First-principles data

Within r2SCAN, Nb in hcp Ru at the symmetric tilt grain boundary with boundary plane (112̄1) and rotation axis [11̄00] (substitutional for Ru in the GB plane, 0.84 nm² per solute) (remark: this method missed its lab check) is found to have a segregation energy relative to a substitutional site in bulk Ru (negative = favorable segregation) of -0.24 eV.